At the GGA-PBEsol level, polar orthorhombic (Pca21) HfO2 with Gd on 12.5% of the cation sites and compensating vacancies on 3.12% of the O sites ((111) film, -2% biaxial strain, Hf28Gd4O62 SQS cell, homogeneous polarization switching via Pbcm with O crossing the cation planes) (remark: the same calculation in r2SCAN+rVV10 missed its lab check; real films switch at far lower fields) shows an intrinsic Ec from the steepest slope of the path (forward) of 20.5 MV/cm and an intrinsic coercive field for backward switching, from the steepest slope of the energy path of 28.1 MV/cm.
According to PBEsol on rescaled r2SCAN geometries, a pair of nitrogen atoms substituting for nickel in off-center positions in NiSi in #62 (MnP structure type, 96-site cell, pair separation 2.60 Å (site separation 2.65 Å), no common host neighbour, one N with 3 Si neighbours, the other N with 3 Si and 1 Ni neighbours) (remark: not checked against measurements; may include binding to the vacancy beside N; the interaction reaches far, so further shells and periodic images may matter) has an E_bind (> 0 attractive, < 0 repulsive) of 1.554 eV.
At the ωB97M-V//ωB97X-D3(BJ) level, the gas-phase protolysis Ti(CH3)2Cp2 + N2H4 → Ti(NH2NH)(CH3)2Cp + CpH (remark: this method missed its lab check on transition metals' reaction enthalpies) shows a reaction enthalpy ΔHr (298 K) of 33.3 kJ/mol, a free enthalpy of reaction ΔrG at 100 °C and 1 bar of 20.9 kJ/mol, a free enthalpy of reaction ΔrG at 200 °C and 1 bar of 17.5 kJ/mol, a free enthalpy of reaction ΔrG at 300 °C and 1 bar of 14.0 kJ/mol and a free enthalpy of reaction ΔrG at 400 °C and 1 bar of 10.4 kJ/mol.
At the RPBE on rescaled r2SCAN geometries level, a free-standing (100) slab, 0.7 nm thick, of Ru2Si in #62 (16 atomic layers thick, terminated on each side by Ru 0.18 Å above the next Si plane before relaxation, current in the [001] direction at 300 K) (remark: not checked against measurements; functionals differ widely on its moments) shows a ballistic Landauer conductance per unit width at μ − EF = -0.2 eV of 3.65 G₀/nm, a ballistic Landauer conductance per unit width at μ − EF = -0.1 eV of 2.74 G₀/nm, a ballistic Landauer conductance per unit width at μ − EF = +0.1 eV of 3.61 G₀/nm and a ballistic Landauer conductance per unit width at μ − EF = +0.2 eV of 2.75 G₀/nm.
At the ωB97X-D3(BJ) level, the gas-phase Cp protonolysis CpTa(CO)4 + N2H4 → Ta(NH2NH)(CO)4 + CpH shows a S(TS) − S(separated reactants) at 298 K and 1 bar on the singlet spin surface of -182.8 J/(mol K) and a zero-point energy correction to the activation enthalpy from separated reactants (singlet pathway) of -9.5 kJ/mol.
At the HSE06 on r2SCAN+rVV10 geometries level, polar orthorhombic (Pca21) HfO2 with Lu on 6.25% of the cation sites and compensating vacancies on 1.56% of the O sites ((001) film, -2% biaxial strain, Hf30Lu2O63 SQS cell, homogeneous polarization switching via Pbcm with O crossing the cation planes) shows a calculated bandgap (at the transition state) of 4.60 eV.
According to r²SCAN, interstitially incorporated Mg in amorphous CaMgSi2O6 (defect charge +2, energetically preferred site of each cell, arithmetic mean over cells) (remark: this method missed its lab check; a learned potential made the glass) has a distance between Mg and the closest atom of 1.94 Å.
At the optB86b-vdW on r2SCAN geometries level, Au_Ti in RuTi in #221 (chemical-potential range limited by precipitation of the pure elements or by vacancies forming spontaneously, without other compounds as competing phases) (remark: not checked against measurements; may not be converged with the cell's size) shows a solution energy of Au under Ru-rich conditions, relative to bulk Au of 0.55 eV and a solution energy of Au under Ti-rich conditions, relative to bulk Au of 2.08 eV.